Computed values

With transition-state theory on r²SCAN+rVV10, we obtain for the reaction C2F3O2* + H* → CF3COOH at a full inhibitor layer of CF3COOH (bound by CF3COOH + OH* → C2O2F3* + H2O; 4.2 per nm²) on amorphous HfO2 with 6.7 OH per nm² (1.19 nm² cell) (remark: this method missed its lab check on layers' densities and losses; an upper limit; one patch of a glass that a learned potential made) an E$_{a}$(forward, 250 °C) in the Arrhenius rate law of 1.66 eV, a logarithmic forward prefactor log10(ν$_{f}$/s⁻¹) at 250 °C of 12.7 and a log10 k$_{fwd}$ (k$_{fwd}$ in s⁻¹) at 250 °C of -3.3.

Calculations on the N-H pair ($\mathrm{N_{O}}$–$\mathrm{H_{i}}$) in indium gallium zinc oxide (InGaZnO$_{4}$) (space group P2/m) (Ga and Zn arranged in rows, Cs-symmetric defect in the 0 charge state) with HSE06 at r²SCAN's lattice yield a H...O separation between the hydrogen of the defect and the closest acceptor it points towards of 2.054 Å and a d(N–H) at the defect of 1.012 Å.

Calculations on thiophene adsorbed on amorphous SiO2 with 4.1 OH per nm² (coverage 0.69 per nm², intact) with HSE06-D3//r²SCAN+rVV10 (remark: the same calculation in r2SCAN+rVV10 missed its lab check; one small patch, and a learned potential made the glass; the surface is metastable, as it has a lower form) yield an adsorption energy E$_{ads}$ (negative = exothermic) of -0.78 eV.

With RPBE//rev-vdW-DF2, we obtain for the reaction Ru(EtCp)(dmpd)* + H* → Ru(EtCp)* + Hdmpd* on Ru(10-15) (Hdmpd: 2,4-dimethyl-1,3-pentadiene, dmpd: 2,4-dimethylpentadienyl) (remark: this method puts whole depositions too far uphill) a surface reaction energy ΔE, each adsorbate in its own cell of -1.59 eV.

Calculations on the Ta interstitial ($\mathrm{Ta_{i}}$) in wurtzite aluminium nitride (dopant-favourable growth limit, μ_Ta − μ_Ta(elemental) = -0.18 eV) with r²SCAN with HSE06 band edges (remark: a lower state may be missing; the guest may have taken a host atom's site; an unsure finite-size correction; not checked against measurements) yield a defect formation energy of the +4 charge state for E$_{F}$ at the valence band edge of -0.32 eV.

Calculations on the reaction CH3* + H* → CH4(g) (recombinative desorption) at two neighbouring rebonded atoms at a step's foot (Si-CH3 and Si-H) on H-covered Si(001)-(2×1) with rebonded SB step edges, apart from the reacting sites (4.73 nm² surface cell) with transition-state theory on HSE06-D3(BJ)//r²SCAN+rVV10 with a CCSD(T) cluster correction (remark: r2SCAN+rVV10 missed its lab check on barriers; a state with two lone dangling bonds may have a lower, spin-polarized form) yield a log10 of the rate coefficient for crossing the barrier, in s⁻¹, at 400 °C of -11.3, a log10 of the rate coefficient for crossing the barrier, in s⁻¹, at 600 °C of -5.7, a log10 of the rate coefficient for crossing the barrier, in s⁻¹, at 800 °C of -2.1 and a log10 of the rate coefficient for crossing the barrier, in s⁻¹, at 1000 °C of 0.3.

With LC-ωPBE-D3(BJ)/SMD//B3LYP-D4, we obtain for the acid hydrolysis of the Si–C bond in Si(CH$_{2}$SiH$_{3}$)$_{2}$F-CH$_{2}$SiH$_{3}$ (a cluster model of SiC or SiCO) by H$_{3}$O⁺ in aqueous solution (direct reaction in 1 M etchant without forming an adduct, 3 extra explicit solvent waters) (remark: this method missed its lab check; the change with temperature is unreliable; probably too high, as the hydronium must stay beside the bond) a log10(k$_{Eyring}$/s⁻¹) per bond at 80 °C with 1 mol/L etchant of -14.0 and a log10(k$_{Eyring}$/s⁻¹) per bond at 160 °C with 1 mol/L etchant of -10.8.

Calculations on gaseous [ZnCl(OtBu)]2 with PBE0-D3(BJ) yield a coordination bond length Zn-Cl, central atom to ligand of 2.105 Å, a smallest Zn-O interatomic distance, central atom to ligand of 1.911 Å, a longest Zn-O bond length, centre to ligand of 1.925 Å, a partial charge on the central Zn from IAO population analysis of 1.43 e, a Bader charge of the central Zn atom of 1.24 e and a distance between the two central atoms of 2.878 Å.